Calculated properties

transition-state theory on optB88-vdW//r²SCAN+rVV10 (no better than guessing on published processes) predicts that the initial uptake of MoO2Cl2 after the inhibitor acetylacetone (enol) (100 Pa; a layer with a one-molecule gap in each cell wherever it stays) on bare Cu(111) versus amorphous HfO2 with 6.7 OH per nm² (precursor at 10 Pa) (remark: r2SCAN+rVV10 missed its lab check on sticking probabilities; first steps on ideal surfaces, not a film's selectivity; one patch of a glass that a learned potential made; the limits are for a further step that takes 1 s or no time; this approach missed its lab check on selectivity; uptake on Cu(111) may be too high; uptake on HfO2 is rough) has a lower limit of log10 of the uptake-rate ratio Cu(111)/HfO₂ at 250 °C of -5.7 and an upper limit of the log10 uptake-rate ratio Cu(111)/HfO₂ at 250 °C of 0.0.